Calculated properties

r2SCAN+rVV10 gives one H2O molecule in hydrogen-free silicon oxycarbide glass with 9 atomic percent carbon (simulated as Si42C10O64) (at one cell's lowest site, centred 2.29 Å from the nearest atom of the undisturbed glass, closest contact O to Si 1.96 Å, at rest) (remark: the glass is a bond-switching model; for the intact gas, which may also react with the glass) a harmonic vibrational frequency of the guest's highest mode with the glass atoms frozen of 3790 cm⁻¹, a rigid-host harmonic frequency ω of guest mode 2 (in descending order of frequency) of 3620 cm⁻¹, an ω_harm of the guest (3rd highest mode, fixed host) of 1580 cm⁻¹, a 4th highest harmonic frequency of the guest (host atoms fixed) of 750 cm⁻¹, a 5th highest harmonic frequency of the guest (host atoms fixed) of 500 cm⁻¹ and a 6th highest harmonic frequency of the guest (host atoms fixed) of 380 cm⁻¹. DFT-r2SCAN gives an O atom (bonded to 1 In, 1 Ga and 1 Zn; 3.90 Å from the defect) at interstitial H (charge +1; as a hydroxyl; nearest metals In at 2.6 Å, In at 2.8 Å, Ga at 2.8 Å, In at 2.9 Å and Ga at 3.1 Å) in amorphous phase of In-Ga-Zn-O with 2:1:1 cation stoichiometry (remark: not checked against measurements; a learned potential made the glass; without the cell's charged background, about 0.2 eV higher per unit of positive charge; with the core hole its sign may differ) an initial-state contribution to the O 1s binding energy shift from the average over O atoms in the defect-free film of -0.48 eV and a ΔE_B(O 1s, initial state) with respect to the same site in the defect-free cell of 0.05 eV. DFT-r2SCAN gives (110) face of CsCl-type RuAl with an isolated Cl adatom in each surface cell (101 Å² surface cell) an average Al-Cl bonding distance, added atoms to substrate atoms of 2.43 Å and an average Ru-Cl bonding distance, added atoms to substrate atoms of 2.46 Å. PBE0-D3(BJ)//ωB97X-D3(BJ) gives the gas-phase dissociative ionization e⁻ + Mo(EtCp)(CO)(NO) → Mo(EtCp)(NO) + CO⁺ + 2 e⁻ (remark: not checked against measurements; the double hybrid and the other functionals disagree; a ground state's spin is unsure) a 0 K thermochemical limit for the reaction of 16.16 eV. CCSD(T) with measured sublimation enthalpies gives the reaction Ru(C6H6)(tmm)(g) + 4 CH3CH2OH(g) → Ru(s) + 4 CH3CHO(g) + 5 C2H4(g) (tmm: trimethylenemethane) an enthalpy change of the reaction at 298 K of 2.67 eV. DFT-HSE06 predicts that substitutional Si on the In site near the amorphous Al2O3/bixbyite In2O3(001) interface (3.7 Å into the bixbyite In2O3 from interface 1) (remark: one site in one model; shallow levels aren't counted) has a stable charge state across the band gap of bixbyite In2O3 of 1 e. r2SCAN-D4/SMD//B3LYP-D4 gives aqueous-phase scission of the germanium–silicon bond in GeH2(OH)-SiH3 (a molecular model for SiGe) by the F⁻ ion (3 further explicit waters, etchant at 1 mol/L, associative path) (remark: this method missed its lab check) a Gibbs free energy of association of the separated reactants into the reactant complex at 25 °C of 22.1 kJ/mol, a free-energy difference at 25 °C (first intermediate, an adduct, minus separated reactants) of 40.6 kJ/mol, a Gibbs energy of the 2nd intermediate with respect to the infinitely separated reactants at 25 °C (bond ruptured, new group attached to the centre) of 124.3 kJ/mol, a free energy of the third intermediate, with the bond cleaved and a new group attached to the centre, with respect to the isolated reactants at 25 °C of 126.2 kJ/mol, a free energy of the H-transfer transition state TS4 relative to the isolated reactants at 25 °C of 122.8 kJ/mol and a G_rel of the product complex (25 °C, reference: infinitely separated reactants) of 18.8 kJ/mol. B2GP-PLYP-D3(BJ)//ωB97X-D3(BJ) gives the gas-phase dissociation toluene → C7H7 (SMILES Cc1[c]cccc1) + H (remark: not checked against measurements) a 0 K bond dissociation energy of 4.77 eV. HSE06 (relaxed in HSE06) predicts that F on O's site in amorphous In-Ga oxide (In:Ga = 1:1) (at an O site originally bonded to Ga at 1.83 Å, In at 2.09 Å, In at 2.10 Å) (remark: a learned potential made the glass; not checked against measurements; one site in one model; the ion has left its site, so it's more like an interstitial near a neutral vacancy) has an E_c − ε(+/-) of -0.61 eV. r2SCAN+rVV10 gives initially bare amorphous InGaZnO4, after replacing 0.9 O per nm² by 2 Br each (1.16 nm² cell) (remark: one patch of a glass that a learned potential made) a mean Bader charge before modification of surface Zn bonded to 1 Br of the added atoms of 1.29 e, a final-state mean Bader charge of surface zinc bonded to 1 added Br of 1.25 e, an average backbond length to O before the modification for surface Zn bound to 1 of the added Br (intact backbonds only) of 1.950 Å and an average backbond length to O after the modification for surface Zn bound to 1 of the added Br (intact backbonds only) of 1.954 Å. r2SCAN+rVV10 gives Bi adatom on freestanding h-BN (monolayer) with a four-atom pore, made by removing one N and its three neighbours, with all 6 rim atoms replaced by O (where it lands) a net atomic charge of Bi from Bader analysis of 0.04 e, a m_Hirshfeld(Bi) of 2.81 μB, a net spin moment of 3 μB, a r_min(Bi–O) of 3.73 Å and a r_min(Bi–B) of 3.99 Å. r2SCAN+rVV10 gives the reaction MoOCl4 → MoOCl3* + Cl* at a full inhibitor layer of acetic acid (bound by AcOH → C2H3O* + O* + ½ H2; 3.9 per nm²) on bare Mo(110) (1.54 nm² cell) (remark: not checked against measurements; other bonds change too) a ΔE_rxn (separated reactants → adsorbed products) of -3.49 eV. HSE06 (relaxed in HSE06) predicts that H interstitial in amorphous Ga-Zn-O (Ga:Zn = 5:1) (mean over sites) (remark: a learned potential made the glass; not checked against measurements; some of its traps are shallow in r2SCAN, and may ionise in a larger cell) has a ΔE(hydride → OH beside 2 trapped e⁻, q = -1) of -0.11 eV. DFT (LDA) gives tetragonal (P42/nmc) HfO2 with Ce on 6.25% of the cation sites (clamped to the polar phase's (111) plane at -3% biaxial strain, in its own lowest orientation, one quasi-random Hf30Ce2O64 cell) (remark: the same calculation in r2SCAN+rVV10 missed its lab check; the tetragonal cell is distorted, and is tetragonal only on average) a mean static dielectric constant at fixed strain of 20.0, a clamped out-of-plane static dielectric constant, with the fourfold axis tilted about 55° from the normal of 17.0, a minimum principal value of the static relative permittivity tensor at fixed strain of 16.4, an intermediate principal value of the clamped static dielectric tensor of 19.0 and a maximum principal value of the clamped static dielectric tensor (constant strain) of 24.7. r2SCAN+rVV10 predicts that an unsupported (-111) nanosheet comprising 2 cationic layers of m-HfO2 (P21/c) (in-plane lattice relaxed, with areas as cut, bare) (remark: not checked against measurements) has an average bond length d_avg of surface O coordinated to 2 metal atoms of 1.96 Å, a mean Bader charge q_B of μ_2-O at the surface of -1.21 e, an average bond length d_avg of surface O coordinated to 3 metal atoms of 2.11 Å, a mean Bader charge q_B of μ_3-O at the surface of -1.33 e, an average bond length d_avg of surface O coordinated to 4 metal atoms of 2.16 Å and a mean Bader charge q_B of μ_4-O at the surface of -1.34 e. ωB97M-V//r2SCAN+rVV10 gives the reaction O-H* + HfCp(NMe2)3 → O-Hf(C5H5)(NMe2)2* + HNMe2 (HfCp(NMe2)3 = (cyclopentadienyl)tris(dimethylamido)hafnium) on amorphous Ta2O5 surface bearing 4.7 OH groups per nm² (1.27 nm² cell) (remark: not checked against measurements; one patch of a glass that a learned potential made; the slab has a lower form) a ΔE_rxn (separated reactants → adsorbed products) of -2.90 eV, a ΔE, separated reactants → separated products of -1.84 eV, a net reaction energy with reactants and products at infinite separation and the surface annealed of -1.98 eV and a reaction energy for desorption of the gaseous product of 1.06 eV. ωB97X-D3(BJ) gives gaseous SeH(SMe) (name: hydrido(methanethiolato)selenium) a distance between the central Se atom and a coordinating H atom of 1.469 Å, a Se–S distance of 2.172 Å and an angle H-Se-S of 97 deg. RPBE//r2SCAN+rVV10 predicts that the reaction GeH2(g) + Cl* → GeH2Cl* (insertion in a surface bond) at a surface Ge atom on Ge(111) surface with Cl termination (1.25 nm² cell) (remark: not checked against measurements; other bonds change too) has a pre-reaction adsorption energy, negative when bound of -0.20 eV and an E(product) − E(separated reactants) of -1.57 eV. DFT-r2SCAN gives diffusion of interstitial S in α-Al2O3 in R-3c, no. 167 (path: the lowest for long-range travel, charge +2) (remark: a rival form or path lies close; not checked against measurements) an energy barrier to migration with the cell volume changed hydrostatically by -1.5% of 2.373 eV, an energy barrier to migration with the cell volume changed hydrostatically by +1.5% of 2.235 eV, a hopping barrier for (001) biaxial strain of -2% of 2.337 eV, a diffusion barrier for the most favourable orientation under uniaxial [100] loading, strain -1% of 2.196 eV and a diffusion barrier for the most favourable orientation under uniaxial [100] loading, strain +1% of 2.210 eV. ωB97M-V/SMD//B3LYP-D4 with 12 explicit outer waters predicts that [Co(C3H3NS)(H2O)5]²⁺(aq) (octahedral, quartet, ligand bound by 1 ring N; ligand, in any protonation state: thiazole) has a summed IAO partial charge of the outer waters of 0.53 e. DFT (LDA) gives wurtzite AlN with Gd on 8.33% of the cation sites ((0001) film at -3% biaxial strain, one quasi-random Al44Gd4N48 cell) (remark: the same calculation in r2SCAN+rVV10 missed its lab check) an ε_xx^∞ (x ⊥ c) of 4.82 and an ion-clamped dielectric constant parallel to c of 5.05. HSE06-D3(BJ)//r2SCAN+rVV10 with a ωB97M-V cluster correction gives the etch step (*O)SiF3 + HBr(g) → *OH + SiBrF3(g) (HBr breaking the last Si-O back bond; once the site has reacted with 1 HF) on α-quartz SiO2(0001) with 9.7 geminal silanols per nm² (1.44 nm² cell) (remark: not checked against measurements) an initial-state adsorption energy E_ad (negative for binding) of -0.25 eV, an E(separated products) − E(separated reactants) of 0.42 eV, a final-state energy relative to the separated reactants (products still adsorbed) of -0.01 eV and an energy required to desorb the volatile reaction product of 0.43 eV. HISS gives a pair made of Y on the Al site and an Al monovacancy (Y_Al–V_Al) in AlN (net spin 2 μB at charge +1 and 3 μB at charge 0, in a metastable form at charge 0) (remark: the same atoms are lower as another defect; a lower electronic state was found; such barriers missed their lab check, and real ones can be far lower) a Marcus-theory energy barrier to electron capture, initial charge +1 of 0.41 eV and a hole capture barrier from Marcus theory (initial charge state 0) of 1.26 eV. ωB97M-V//ωB97X-D3(BJ) gives the gas-phase dissociation SiMe2Ph⁺ → SiMePh⁺ + CH3 (remark: not checked against measurements) a ΔE_diss(0 K) of 4.24 eV.